Calculations on interstitial O at the coincidence interface of Si-terminated CoSi2(111) with Ti(0001) (one solute atom per 0.86 nm², matched at 7:12 surface cells, rotated by 10.9°, Ti strained by -2.2% and -2.2%) with r2SCAN (remark: this method missed its lab check; an idealized interface, with no sites tried inside the Ti; the partner has distorted; the fracture surfaces are metastable; the host has moments that may be an artifact; the interface was relaxed in a higher electronic state; the conductor would break within itself first) yield an effect of solute on work of separation, per solute atom, Rice-Wang (positive = cohesion-enhancing, negative = embrittling), CoSi$_2$-side fracture surface carrying the solute of 3.36 eV and a change in ideal work of separation per unit area on solute segregation, solute remaining on the CoSi$_2$ surface of 0.63 J/m^2.